Computed values

At the HSE06 level, manganese sitting on gallium or indium sites where the In<sub>0.5</sub>Ga<sub>0.5</sub>As layer meets the underlying InP(001) (1.43·10¹⁴ at./cm²) shows an energy difference ΔE (In site in the bulk-like region of InP minus main interfacial site) of 0.10 eV, an impurity energy on the In sublattice in the first atomic plane of InP, referenced to the principal interfacial site of 0.01 eV, an E(Ga site, 2nd In<sub>0.5</sub>Ga<sub>0.5</sub>As atomic layer) − E(main interface site) of 0.00 eV and an energy difference ΔE (Ga site in the bulk-like region of In<sub>0.5</sub>Ga<sub>0.5</sub>As minus main interfacial site) of -0.05 eV. According to HSE06, interstitial F at the type-B NiSi<sub>2</sub>(111)/Si(111) interface (1.95·10¹⁴ at./cm²) (remark: another sort of site lies lower; an idealized interface; the same calculation in r2SCAN failed its lab check) has a ΔE (main interface site → interstitial site in Si interior) of 0.80 eV, a ΔE (interface interstitial minus main interface site) of 0.00 eV and an E<sub>rel</sub> of an interstitial in the NiSi<sub>2</sub> interior vs. the main interface site of 2.06 eV. According to HSE06, Te_Si at the NiSi<sub>2</sub>(110)/Si(110) interface (1.59·10¹⁴ at./cm²) (remark: an idealized interface; the same calculation in r2SCAN failed its lab check) has an energy on the substitutional site in the interior of Si relative to the main interface site of 1.36 eV, a ΔE (substituting for Si in Si atomic layer 3, relative to the main interface site) of 0.99 eV, an energy for Si-site substitution in the second atomic layer of Si with respect to the main interfacial site of 0.18 eV, a ΔE vs. main interface site (Si site, atomic layer 1 of Si) of 0.00 eV and an energy difference ΔE (Si site in the bulk-like region of NiSi<sub>2</sub> minus main interfacial site) of 1.55 eV. At the r2SCAN level, Ga substituting for Si at the ZrSi<sub>2</sub>(010)/Si(001) interface (1.69·10¹⁴ at./cm²) (remark: the contact is strongly strained; a lone dopant may differ; an idealized interface; this method failed its lab check) shows an energy on the substitutional site in the interior of Si relative to the main interface site of 0.84 eV, an energy at the substitutional site in the seventh Si atomic layer relative to the main interface site of 0.73 eV, a ΔE (substituting for Si in Si atomic layer 3, relative to the main interface site) of 0.32 eV, an energy for Si-site substitution in the second atomic layer of Si with respect to the main interfacial site of 0.11 eV, a ΔE vs. main interface site (Si site, atomic layer 1 of Si) of 0.15 eV and an E(Si site, 2nd ZrSi<sub>2</sub> atomic layer) − E(main interface site) of 0.00 eV. According to HSE06, CoSi<sub>2</sub>(001)/Si(001) interface with a half-monolayer of Co and interstitial H (1.69·10¹⁴ at./cm²) (remark: the contact is strongly strained; an idealized interface; the same calculation in r2SCAN failed its lab check) has a ΔE (main interface site → interstitial site in Si interior) of 2.09 eV, a ΔE (interface interstitial minus main interface site) of 0.00 eV and an E<sub>rel</sub> of an interstitial in the CoSi<sub>2</sub> interior vs. the main interface site of 0.95 eV. According to r2SCAN, N in place of Si at the interface of GaP on Si(001) (1.69×10¹⁴ per cm²) (remark: another sort of site lies lower) has an energy on the substitutional site in the interior of Si relative to the main interface site of 0.52 eV, a ΔE (main interface site → interstitial site in Si interior) of 0.29 eV, an energy at the substitutional site in the seventh Si atomic layer relative to the main interface site of 0.56 eV, a ΔE (substituting for Si in Si atomic layer 3, relative to the main interface site) of 0.60 eV, an energy for Si-site substitution in the second atomic layer of Si with respect to the main interfacial site of 0.00 eV and a ΔE (interface interstitial minus main interface site) of -0.28 eV. At the r2SCAN level, Sb_Si at the PtSi(001)/Si(001) interface (0.84·10¹⁴ at./cm²) (remark: an idealized interface; this method failed its lab check) shows an energy on the substitutional site in the interior of Si relative to the main interface site of 1.09 eV, an energy at the substitutional site in the seventh Si atomic layer relative to the main interface site of 0.85 eV, a ΔE (substituting for Si in Si atomic layer 3, relative to the main interface site) of 0.36 eV, a ΔE vs. main interface site (Si site, atomic layer 1 of Si) of 0.00 eV and an energy difference ΔE (Si site in the bulk-like region of PtSi minus main interfacial site) of 1.74 eV. According to r2SCAN, tin substituting for gallium at the Au(001)/GaAs(001) interface (1.56·10¹⁴ at./cm²) (remark: a lone dopant may differ; an idealized interface; this method failed its lab check on Si and Ge) has an energy difference ΔE (Ga site in the bulk-like region of GaAs minus main interfacial site) of 1.29 eV, an energy at the Ga site in the seventh atomic layer of GaAs relative to the main interface site of 1.05 eV, an energy relative to the main interface site (Ga site, third atomic layer of GaAs) of 0.53 eV and an impurity energy on the Ga sublattice in the first atomic plane of GaAs, referenced to the principal interfacial site of 0.00 eV.